Calculated properties

[detailed balance with unit sticking on optB88-vdW//rev-vdW-DF2] CHCCHCHCCH adsorbed on Ru(10-11) (remark: the same calculation in rev-vdW-DF2 missed its lab check on binding energies): log10 of the desorption rate constant in s⁻¹ at 200 °C = -47.5, log10 of the desorption rate constant in s⁻¹ at 300 °C = -35.6, log10 of the desorption rate constant in s⁻¹ at 400 °C = -27.4